Calculated properties

r²SCAN+rVV10 gives the reaction Zn(C2H5)2(g) → ZnC2H5* + C2H5* (dissociative adsorption; ZnC2H5 goes to the N atom and C2H5 to the Ga atom) at two bonded surface atoms (bare Ga and bare N) on clean GaN(10-10) (1.32 nm² cell) a new Zn-N bond length in the product of 1.86 Å and a new C-Ga bond length in the product of 1.98 Å.